First-principles data

hexagonal MnNiSn in P63/mmc
functional: HSE06
calculated band gap Eg: 0.00 eV

rhombohedral Cd2InSbO6 in R3
functional: r2SCAN
formation energy per atom: -1.60 eV/atom

monoclinic In5Ga3Bi8 in C2/m
functional: HSE06
remark: doubtful
D(E) averaged from about 0.4 eV below to about 0.4 eV above EF: 0.518 states/eV per atom

Mn2HfTeO8 in Cmmm, spins alternating (001) planes
functional: optB86b-vdW+U
maximum spin magnetic moment on a single atom: 3.821 μ_B

orthorhombic KTlCdSnS4 in I222
functional: HSE06
cell length a: 6.794 Å
cell length b: 7.885 Å
c: 7.889 Å
volumetric mass density: 4.737 g/cc
mean NN distance: 2.663 Å

Ca2LaAg2Al7 in R-3m
functional: SevenNet-0 (machine-learned potential)
V/N: 20.7 Å3/atom

Ag2Al2GeO6 in C2/m
functional: r2SCAN
remark: doubtful: it includes the strain energy of another functional's geometry
formation energy per atom: -2.03 eV/atom

orthorhombic NbPdSi in Pnma, +2% biaxial strain in the (001) plane, other dimensions held
functional: HSE12
D(E) averaged from about 0.4 eV below to about 0.4 eV above EF: 0.380 states/eV per atom
elastic strain energy: 16.81 meV/atom
⟨σ∥⟩ (tension positive): 8.684 GPa

trigonal RbCaSbBr6 in P312
functional: PBEsol0
V/N: 38.4 Å3/atom

rhombohedral In2Ga2SeTe3 in R3m, -1.2% biaxial strain in the (0001) plane
functional: PBEsol
remark: doubtful
D(E) averaged from about 0.2 eV below to about 0.2 eV above EF: 0.366 states/eV per atom
elastic strain energy: 1.619 meV/atom

orthorhombic Ta3Ru3AgAl in Pmm2
functional: r2SCAN
D(E) averaged from about 0.2 eV below to about 0.2 eV above EF: 0.682 states/eV per atom
VRH shear modulus G: 78.87 GPa
VRH Young's modulus: 211.4 GPa
Poisson's ratio from the Hill-averaged bulk and shear moduli: 0.340
vL (polycrystal): 5.010 km/s
S-wave velocity of the polycrystalline material: 2.466 km/s

orthorhombic cadmium manganite in Imma
functional: PET-OMat-S (machine-learned potential)
remark: without LO-TO splitting
maximum zone-center phonon frequency (no LO-TO splitting): 510 1/cm

trigonal Pt2Co7Ni in P3m1, at 20 GPa
functional: PBEsol+DMFT
maximum PM-phase persistent d-shell moment: 0.871 μ_B
largest instantaneous d-shell magnetic moment: 1.639 μ_B
QP mass enhancement: 2.120

triclinic C2F6Hg2O6S2 in P-1, at 6 GPa
functional: r2SCAN+D3(BJ)
calculated band gap Eg: 3.81 eV

orthorhombic BaCa3Te4 in Cmmm
functional: DD-RSH-CAM
calculated smallest direct gap: 2.542 eV

tetragonal HfZrC2 in P4/mmm
functional: vdW-DF-C09
V/N: 12.6 Å3/atom